* silicon dangling bond back-bonded to three oxygen atoms near the interface of SiO2 with Si(001), 3.1 Å into the amorphous SiO2 from interface 1, total charge 0, reaction: Si• + H2O → Si-OH + H: RPBE + transition-state theory with a kT/h prefactor (remark: one path at one site in one model; the bonds that change differ from those named; the released atom ends up bonded, not free; not checked against measurements) log10 of the backward rate constant in s⁻¹, including ZPE correction, at 125 °C -4.2, log10 of the backward rate constant in s⁻¹, including ZPE correction, at 400 °C 3.0